CaCu3Mn3RuO12 (R-3) | r²SCAN+U | bulk modulus B 202 GPa
Cu₃Si (No. 139) | DFT (r2SCAN) | bulk modulus B 162 GPa
YSc₂In₃ (No. 123) | DFT (r2SCAN) | bulk modulus B 68 GPa
Ti₂Zn₃Ga₃ (No. 47) | DFT (r2SCAN) | bulk modulus B 118 GPa